compound  symmetry  case  theory  remark  result
3C-silicon carbide  -  point defect Br_C, charge state +1, free-carrier scattering neglected, defect concentration 1 × 10²⁰ cm⁻³  PBEsol (partly with r2SCAN force constants) + T-matrix and Boltzmann transport  the same calculation in r2SCAN missed its lab check on dopants that give free carriers; the defect's scattering is probably a little low; may not be converged in the phonon mesh; from a small supercell, whose images affect the defect strongly  κL (300 K, defect IFC perturbation only) 246 W/(m K)
cubic aluminum antimonide (AlSb)  F-43m  point defect Fe_i, charge state +1, 3 unpaired electrons, free-carrier scattering neglected  PBEsol (partly with r2SCAN force constants) + T-matrix and Boltzmann transport  the same calculation in r2SCAN missed its lab check on dopants that give free carriers; the defect's scattering is probably a little low; leaves out scattering by the defect's spin or reorientation; sensitive to a small gap between the defect's levels  κph (T = 300 K, n_def = 1 × 10¹⁷ cm⁻³) 40.7 W/(m K); lattice component of the thermal conductivity at 300 K with 1 × 10¹⁸ defects per cm³ 40.2 W/(m K); phonon contribution to the thermal conductivity at 300 K with 1 × 10¹⁹ defects per cm³ 36.1 W/(m K); phononic thermal conductivity at 300 K with 1 × 10²⁰ defects per cubic centimeter 22.5 W/(m K); lattice thermal conductivity at 300 K for a defect concentration of 1 × 10²¹ cm⁻³ 9.21 W/(m K)
zinc blende ZnSe  -  vacancy on Zn's site, charge state -2, free-carrier scattering neglected, defect concentration 1 × 10²⁰ cm⁻³  HSE06 (partly with r2SCAN force constants) + T-matrix and Boltzmann transport  the same calculation in r2SCAN missed its lab check on dopants that give free carriers; the defect's scattering is probably a little low; a lower structure may have been missed; this charge state may not be the stable one  κ_lat at 300 K with boundary scattering (L = 20 nm) 3.08 W/(m K); κ_lat at 300 K with boundary scattering (L = 100 nm) 5.15 W/(m K); κ_lat at 300 K with boundary scattering (L = 1000 nm) 7.92 W/(m K)
bixbyite indium sesquioxide  Ia-3  point defect Ru_In, site In (S6), q = +2, 3 unpaired electrons, free-carrier scattering off  PBEsol (partly with r2SCAN force constants) + T-matrix and Boltzmann transport  the same calculation in r2SCAN missed its lab check on dopants that give free carriers; the defect's scattering is probably a little low; leaves out scattering by the defect's spin or reorientation; the change in the bonds probably reaches beyond the atoms calculated  κph (T = 300 K, n_def = 1 × 10¹⁷ cm⁻³) 12.8 W/(m K); lattice component of the thermal conductivity at 300 K with 1 × 10¹⁸ defects per cm³ 12.8 W/(m K); phonon contribution to the thermal conductivity at 300 K with 1 × 10¹⁹ defects per cm³ 12.7 W/(m K); phononic thermal conductivity at 300 K with 1 × 10²⁰ defects per cubic centimeter 11.8 W/(m K); lattice thermal conductivity at 300 K for a defect concentration of 1 × 10²¹ cm⁻³ 8.49 W/(m K)
wurtzite gallium(III) nitride  P6_3mc  point defect Si_N, neutral defect, S = 1/2, directionally averaged  HSE06 (partly with r2SCAN force constants) + T-matrix and Boltzmann transport  the same calculation in r2SCAN missed its lab check; leaves out scattering by the defect's spin or reorientation; the change in the bonds probably reaches beyond the atoms calculated; rough, as it's largely extrapolated to long waves; from a small supercell, whose images affect the defect strongly  lattice thermal conductivity at 300 K for a defect concentration of 1 × 10²¹ cm⁻³ 21.2 W/(m K)
wurtzite zinc(II) oxide  -  point defect Pd_Zn, 1 × 10^20 defects per cm^3, each with charge +1 and 3 unpaired electrons, no phonon scattering by free carriers  PBEsol (partly with r2SCAN force constants) + T-matrix and Boltzmann transport  the same calculation in r2SCAN missed its lab check on dopants that give free carriers; the defect's scattering is probably a little low; leaves out scattering by the defect's spin or reorientation  in-plane (⊥ c) lattice thermal conductivity at 300 K 29.0 W/(m K); κph(300 K) along c 32.6 W/(m K)
beta-silicon nitride  -  point defect Hf_Si, -2 charge state, 1 × 10²⁰ defects per cm³, excluding scattering by free carriers, isotropic average  HSE06 (partly with r2SCAN force constants) + T-matrix and Boltzmann transport  the same calculation in r2SCAN missed its lab check on dopants that give free carriers; this method makes the pure crystal's conductivity far too high  LTC at 300 K with the defect modelled solely by its mass difference ΔM 69.1 W/(m K)
rhombohedral indium gallium zinc oxide (ZnInGaO4)  R3m  point defect Fe_Zn, ordered configuration, +1 charge state, 5 unpaired spins, carrier scattering excluded, defect density 1e20 cm⁻³  r2SCAN + T-matrix and Boltzmann transport  this method missed its lab check on dopants that give free carriers; the defect's scattering is probably a little low; leaves out scattering by the defect's spin or reorientation; the real, disordered material conducts heat much less well  κph(300 K) along c 16.8 W/(m K)
w-aluminum nitride  -  point defect Co_Al, charge state +2, free-carrier scattering neglected, defect concentration 1 × 10²⁰ cm⁻³  r2SCAN + T-matrix and Boltzmann transport  this method missed its lab check on dopants that give free carriers; the defect's scattering is probably a little low  in-plane (⊥ c) lattice thermal conductivity at 300 K 183 W/(m K); κph(300 K) along c 171 W/(m K)
BN  F-43m  interstitial Mo, neutral  HSE06 (partly with r2SCAN force constants) + T-matrix and Boltzmann transport  the same calculation in r2SCAN missed its lab check; rough, as it's largely extrapolated to long waves; from a small supercell, whose images affect the defect strongly  lattice thermal conductivity at 300 K for a defect concentration of 1 × 10²¹ cm⁻³ 45.7 W/(m K)
zinc-blende GaAs  F-43m  interstitial B, charge -1, no free-carrier scattering  r2SCAN + T-matrix and Boltzmann transport  this method missed its lab check on dopants that give free carriers; the defect's scattering is probably a little low  κph (T = 300 K, n_def = 1 × 10¹⁷ cm⁻³) 42.4 W/(m K); lattice component of the thermal conductivity at 300 K with 1 × 10¹⁸ defects per cm³ 41.1 W/(m K); phonon contribution to the thermal conductivity at 300 K with 1 × 10¹⁹ defects per cm³ 32.6 W/(m K); phononic thermal conductivity at 300 K with 1 × 10²⁰ defects per cubic centimeter 15.5 W/(m K); lattice thermal conductivity at 300 K for a defect concentration of 1 × 10²¹ cm⁻³ 5.65 W/(m K)
monoclinic ZrO2  P21/c  Fe on Zr's site, charge -1, 5 unpaired electrons, no free-carrier scattering, averaged over directions  HSE06 (partly with r2SCAN force constants) + T-matrix and Boltzmann transport  the same calculation in r2SCAN missed its lab check on dopants that give free carriers; the defect's scattering is probably a little low; leaves out scattering by the defect's spin or reorientation; the host's anharmonic force constants fit less well than usual  κph (T = 300 K, n_def = 1 × 10¹⁷ cm⁻³) 10.6 W/(m K); lattice component of the thermal conductivity at 300 K with 1 × 10¹⁸ defects per cm³ 10.6 W/(m K); phonon contribution to the thermal conductivity at 300 K with 1 × 10¹⁹ defects per cm³ 10.4 W/(m K); phononic thermal conductivity at 300 K with 1 × 10²⁰ defects per cubic centimeter 9.17 W/(m K); lattice thermal conductivity at 300 K for a defect concentration of 1 × 10²¹ cm⁻³ 5.60 W/(m K)